Calculated properties

1. CaMg2Cu4 (I4/mcm), (100) surface, 7.7 Å film: HSE theoretical band gap 0.0 eV
2. MnPt6Ni5 (P2/m): HSE theoretical band gap 0.0 eV
3. NpI3 (neptunium triiodide) (Cmcm), 2D form, number of layers: 1: HSE06+D3(BJ) theoretical band gap 2.8 eV
4. ordered HgSe0.5Te0.5 (Pmn21): HSE theoretical band gap 0.0 eV
5. HfZrSe10 (Amm2): r²SCAN+D3(BJ) theoretical band gap 0.0 eV
6. Sr2PdAg, (110)-oriented slab, around 13 angstroms thick, outermost silver swapped out for gold: HSE theoretical band gap 0.0 eV
7. U2SbN2 (11-20) surface (P-3m1), 3.8 Å thick film: r²SCAN theoretical band gap 0.0 eV
8. Ru2Ni2Cu3 (11-20) surface (R3m), 5.1 Å thick film: HSE theoretical band gap 0.0 eV